| Compound | Space group | Functional | Remark | ΔEf [eV atom⁻¹] |
|---|---|---|---|---|
| MgCdO2 | Cm | revPBE+D3(BJ) | doubtful: it includes the strain energy of another functional's geometry | -1.76 |
| RuCoZnGe | F-43m | DFT (LDA) | doubtful: it includes the strain energy of another functional's geometry | -0.18 |